Simulation summary

| Formula | Space group | Functional | Formation enthalpy [eV/atom] |
|---|---|---|---|
| Cs2CuAs | Cmcm, no. 63 | r2SCAN+rVV10 | -0.4 |
| CuInBr4 | P-42c, no. 112 | r2SCAN+rVV10 | -0.7 |
| Rb2K2HgP2 | R-3m, no. 166 | r2SCAN+rVV10 | -0.5 |
| Eu4AsSe3 | I4/mmm, no. 139 | r2SCAN+rVV10 | -2.1 |